Computed values

We ran DFT-r2SCAN on Pd9AuIn2 [P4/mmm] and found that its 400–700 nm absorption cross section per volume of a sphere in water in the small-particle limit is 20 μm²/μm³ and its 700–1350 nm absorption cross section per volume of a sphere in water in the small-particle limit is 4.4 μm²/μm³. We ran DFT-r2SCAN on Sr2Ag5In4 [Fmmm] and found that its 400–700 nm absorption cross section per volume of a sphere in water in the small-particle limit is 19 μm²/μm³ and its 700–1350 nm absorption cross section per volume of a sphere in water in the small-particle limit is 4.6 μm²/μm³. When In<sub>4</sub>Y<sub>3</sub>Ge [I4/mcm] is calculated with DFT-r2SCAN, the 400–700 nm absorption cross section per volume of a sphere in water in the small-particle limit is 16 μm²/μm³ and the 700–1350 nm absorption cross section per volume of a sphere in water in the small-particle limit is 5.3 μm²/μm³. We ran DFT-r2SCAN on LaYRhPd [F-43m] and found that its 400–700 nm absorption cross section per volume of a sphere in water in the small-particle limit is 19 μm²/μm³ and its 700–1350 nm absorption cross section per volume of a sphere in water in the small-particle limit is 7.0 μm²/μm³. We ran DFT-r2SCAN on LaY2Pt2AgIn3 [Amm2] and found that its 400–700 nm absorption cross section per volume of a sphere in water in the small-particle limit is 16 μm²/μm³ and its 700–1350 nm absorption cross section per volume of a sphere in water in the small-particle limit is 4.6 μm²/μm³. When DyRh2Si2 [I4/mmm] is calculated with DFT-r2SCAN, the 400–700 nm absorption cross section per volume of a sphere in water in the small-particle limit is 22 μm²/μm³ and the 700–1350 nm absorption cross section per volume of a sphere in water in the small-particle limit is 4.8 μm²/μm³. We ran DFT-r2SCAN on IrRu<sub>2</sub>YB [P4/mmm] and found that its 400–700 nm absorption cross section per volume of a sphere in water in the small-particle limit is 8.7 μm²/μm³ and its 700–1350 nm absorption cross section per volume of a sphere in water in the small-particle limit is 7.1 μm²/μm³. When Cu<sub>2</sub>IrNiSc<sub>4</sub> [R-3m] is calculated with DFT-r2SCAN, the 400–700 nm absorption cross section per volume of a sphere in water in the small-particle limit is 22 μm²/μm³ and the 700–1350 nm absorption cross section per volume of a sphere in water in the small-particle limit is 9.6 μm²/μm³. When Pd<sub>8</sub>La [I4/mmm] is calculated with DFT-r2SCAN, the 400–700 nm absorption cross section per volume of a sphere in water in the small-particle limit is 19 μm²/μm³ and the 700–1350 nm absorption cross section per volume of a sphere in water in the small-particle limit is 4.8 μm²/μm³. We ran DFT-r2SCAN on CdRhZr<sub>4</sub> [P4/mmm] and found that its 400–700 nm absorption cross section per volume of a sphere in water in the small-particle limit is 14 μm²/μm³ and its 700–1350 nm absorption cross section per volume of a sphere in water in the small-particle limit is 4.6 μm²/μm³. When Y<sub>8</sub>CAs<sub>3</sub>Se<sub>3</sub> [R-3m] is calculated with r2SCAN+rVV10, the 400–700 nm absorption cross section per volume of a sphere in water in the small-particle limit is 12 μm²/μm³ and the 700–1350 nm absorption cross section per volume of a sphere in water in the small-particle limit is 18 μm²/μm³. When PtV<sub>3</sub>C [Pm-3m] is calculated with DFT-r2SCAN, the 400–700 nm absorption cross section per volume of a sphere in water in the small-particle limit is 11 μm²/μm³ and the 700–1350 nm absorption cross section per volume of a sphere in water in the small-particle limit is 3.6 μm²/μm³. When AuCo<sub>2</sub>Te<sub>4</sub> [Fd-3m] is calculated with DFT-r2SCAN, the 400–700 nm absorption cross section per volume of a sphere in water in the small-particle limit is 16 μm²/μm³ and the 700–1350 nm absorption cross section per volume of a sphere in water in the small-particle limit is 5.7 μm²/μm³. When Mg3PtAl3Sn2 [P-62m] is calculated with DFT-r2SCAN, the 400–700 nm absorption cross section per volume of a sphere in water in the small-particle limit is 9.1 μm²/μm³ and the 700–1350 nm absorption cross section per volume of a sphere in water in the small-particle limit is 2.9 μm²/μm³. We ran DFT-r2SCAN on YPd4P2 [Cmmm] and found that its 400–700 nm absorption cross section per volume of a sphere in water in the small-particle limit is 20 μm²/μm³ and its 700–1350 nm absorption cross section per volume of a sphere in water in the small-particle limit is 5.8 μm²/μm³. We ran DFT-r2SCAN on Pd<sub>3</sub>Mg<sub>2</sub>Sc [Cmmm] and found that its 400–700 nm absorption cross section per volume of a sphere in water in the small-particle limit is 27 μm²/μm³ and its 700–1350 nm absorption cross section per volume of a sphere in water in the small-particle limit is 4.5 μm²/μm³. When BaPt2SnSb [P21/m] is calculated with DFT-r2SCAN, the 400–700 nm absorption cross section per volume of a sphere in water in the small-particle limit is 24 μm²/μm³ and the 700–1350 nm absorption cross section per volume of a sphere in water in the small-particle limit is 5.2 μm²/μm³. We ran DFT-r2SCAN on δ-Ni<sub>3</sub>Nb and found that its 400–700 nm absorption cross section per volume of a sphere in water in the small-particle limit is 7.9 μm²/μm³ and its 700–1350 nm absorption cross section per volume of a sphere in water in the small-particle limit is 3.0 μm²/μm³. We ran DFT-r2SCAN on ZnAu<sub>11</sub>Sr [C2/m] and found that its 400–700 nm absorption cross section per volume of a sphere in water in the small-particle limit is 27 μm²/μm³ and its 700–1350 nm absorption cross section per volume of a sphere in water in the small-particle limit is 3.3 μm²/μm³. We ran DFT-r2SCAN on Ni<sub>8</sub>GeP<sub>2</sub> [Immm] and found that its 400–700 nm absorption cross section per volume of a sphere in water in the small-particle limit is 20 μm²/μm³ and its 700–1350 nm absorption cross section per volume of a sphere in water in the small-particle limit is 4.4 μm²/μm³. When Mg3In [P63/mmc] is calculated with DFT-r2SCAN, the 400–700 nm absorption cross section per volume of a sphere in water in the small-particle limit is 6.0 μm²/μm³ and the 700–1350 nm absorption cross section per volume of a sphere in water in the small-particle limit is 1.8 μm²/μm³. We ran DFT-r2SCAN on Ga<sub>4</sub>Zn<sub>3</sub>PdBa<sub>2</sub> [P-4m2] and found that its 400–700 nm absorption cross section per volume of a sphere in water in the small-particle limit is 20 μm²/μm³ and its 700–1350 nm absorption cross section per volume of a sphere in water in the small-particle limit is 5.1 μm²/μm³. We ran DFT-r2SCAN on Mn<sub>2</sub>Er [P6<sub>3</sub>/mmc] and found that its 400–700 nm absorption cross section per volume of a sphere in water in the small-particle limit is 19 μm²/μm³ and its 700–1350 nm absorption cross section per volume of a sphere in water in the small-particle limit is 5.3 μm²/μm³. When Pd<sub>2</sub>RhMgB [P4/mmm] is calculated with DFT-r2SCAN, the 400–700 nm absorption cross section per volume of a sphere in water in the small-particle limit is 16 μm²/μm³ and the 700–1350 nm absorption cross section per volume of a sphere in water in the small-particle limit is 3.3 μm²/μm³. When AgPd<sub>9</sub>Hf<sub>2</sub> [P4/mmm] is calculated with DFT-r2SCAN, the 400–700 nm absorption cross section per volume of a sphere in water in the small-particle limit is 9.8 μm²/μm³ and the 700–1350 nm absorption cross section per volume of a sphere in water in the small-particle limit is 5.4 μm²/μm³. When Sc<sub>3</sub>Te<sub>4</sub> [Cmmm] is calculated with r2SCAN+rVV10, the 400–700 nm absorption cross section per volume of a sphere in water in the small-particle limit is 12 μm²/μm³ and the 700–1350 nm absorption cross section per volume of a sphere in water in the small-particle limit is 4.5 μm²/μm³. When Au<sub>4</sub>Pd<sub>3</sub>Mg<sub>2</sub> [C2/m] is calculated with DFT-r2SCAN, the 400–700 nm absorption cross section per volume of a sphere in water in the small-particle limit is 24 μm²/μm³ and the 700–1350 nm absorption cross section per volume of a sphere in water in the small-particle limit is 4.9 μm²/μm³. We ran r2SCAN+rVV10 on Ag<sub>5</sub>GeTe<sub>6</sub> [C2/m] and found that its 400–700 nm absorption cross section per volume of a sphere in water in the small-particle limit is 23 μm²/μm³ and its 700–1350 nm absorption cross section per volume of a sphere in water in the small-particle limit is 5.9 μm²/μm³. We ran DFT-r2SCAN on ZrLi<sub>6</sub>KO<sub>6</sub> [R-3m] and found that its 400–700 nm absorption cross section per volume of a sphere in water in the small-particle limit is 3.7 μm²/μm³ and its 700–1350 nm absorption cross section per volume of a sphere in water in the small-particle limit is 22 μm²/μm³. We ran DFT-r2SCAN on RuYAsO [P4/nmm] and found that its 400–700 nm absorption cross section per volume of a sphere in water in the small-particle limit is 13 μm²/μm³ and its 700–1350 nm absorption cross section per volume of a sphere in water in the small-particle limit is 3.7 μm²/μm³. We ran DFT-r2SCAN on TiRhBa<sub>2</sub>O<sub>6</sub> [Fm-3m] and found that its 400–700 nm absorption cross section per volume of a sphere in water in the small-particle limit is 5.8 μm²/μm³ and its 700–1350 nm absorption cross section per volume of a sphere in water in the small-particle limit is 1.1 μm²/μm³. We ran DFT-r2SCAN on Ni<sub>8</sub>Si<sub>2</sub>B [C2/m] and found that its 400–700 nm absorption cross section per volume of a sphere in water in the small-particle limit is 17 μm²/μm³ and its 700–1350 nm absorption cross section per volume of a sphere in water in the small-particle limit is 5.3 μm²/μm³.